{"compound": "low-density amorphous structure of InGaZnO4 at 4.75 grams per cubic centimetre", "system": "O atom (bonded to 2 In and 1 Ga; 3.49 Å from the defect) at an O vacancy holding one H (charge -1; as H on metal; the missing O was bonded to 3 In; nearest metals In at 1.6 Å, In at 1.9 Å, In at 2.1 Å, Zn at 3.0 Å and Zn at 3.3 Å)", "method": "DFT-r2SCAN", "remark": "such values missed their lab check; a learned potential made the glass; it may ionize in a larger cell; metals trap two of the electrons, and in HSE06 such forms are almost never as stable as charge +1", "C_Q(¹⁷O) [MHz]": 3.34, "quadrupolar asymmetry parameter η_Q": 0.72}